Within DFT (r2SCAN), tetragonal Sr<sub>3</sub>Ni<sub>2</sub>O<sub>6</sub> in I4/mmm, #139 is found to have an average volume per atom of 13 A^3/atom.

orthorhombic HgZn<sub>3</sub>O<sub>4</sub> in Pmn2<sub>1</sub>, #31 was studied in hybrid DFT (HSE06), where its calculated electronic band gap equals 1.2 eV.

trigonal Mg<sub>4</sub>Nb<sub>2</sub>O<sub>9</sub> in P-3c1, #165 was studied in hybrid DFT (HSE06), where its calculated minimum direct band gap equals 5.38 eV, its theoretical density equals 4.41 g/cc and its energy relative to the most stable decomposition products equals -21 meV per atom.

trigonal InSiS<sub>3</sub> in P-31m, #162 (temperature: 300, carriers: electrons, doping: 19) was studied in r2SCAN's bands with HSE06+D3's correction to the gap (with spin-orbit coupling), where its calculated E<sub>g</sub>^SOC equals 2.15 eV.

orthorhombic GdCuZn<sub>2</sub> in Cmcm, #63 was studied in DFT (r2SCAN), where its average volume per atom equals 17 A^3/atom.

Within DFT (r2SCAN), the (001) surface of Hf2Mo2C3 in C2/m is found to have a WF of 4.0 eV.

LiSrP in P63/mmc was studied in hybrid DFT (HSE06), where its calculated electronic band gap equals 2.1 eV.

MnPt6Zn5 in Cmmm was studied in DFT (r2SCAN), where its modulus of rigidity (G) equals 71 GPa and its E equals 190 GPa.

Interstitial Sb in Si2BAs in I-42d was studied in r2SCAN, against HSE06's band edges, where its donor energy level below the bottom of the conduction band equals 0.26 eV and its deepest defect transition level, from the nearer of the VBM and CBM equals 0.26 eV.

Within DFT (r2SCAN), the (100) surface of CaZnBi2 in P4/nmm is found to have a surface energy of 0.4 J/m^2.

tetragonal NaHg<sub>2</sub>In<sub>2</sub> in I4/mmm, #139 was studied in r2SCAN+rVV10, where its modulus of rigidity (G) equals 6 GPa and its E equals 17 GPa.

orthorhombic CeNiGa in Pnma, #62 was studied in DFT (r2SCAN), where its compression modulus equals 68 GPa.

tetragonal CuIn<sub>3</sub>P<sub>2</sub>Te<sub>2</sub> in P-4m2, #115 was studied in r2SCAN+rVV10, where its modulus of rigidity (G) equals 27 GPa and its E equals 70 GPa.

A dilute Ti solute in Nb2C in Pnma was studied in DFT (r2SCAN), where its solution enthalpy ΔH<sub>sol</sub> of titanium equals -0.43 eV, its solution enthalpy ΔH<sub>sol</sub> of Ti at the solid solubility limit equals 0.19 eV and its V(cell with one Ti solute) − V(pristine cell) equals -1.2 Å^3.

monoclinic HfZr<sub>2</sub>N<sub>2</sub> in C2/m, #12 was studied in DFT (r2SCAN), where its formation enthalpy equals -1.6 eV/atom.

the (0 0 1) tetragonal indium monoantimonide surface in P4/nmm, #129 was studied in r2SCAN+rVV10, where its WF equals 5.0 eV. In experiments on InSb (F-43m), the work function is 4.77 eV (300 K, photoelectric emission).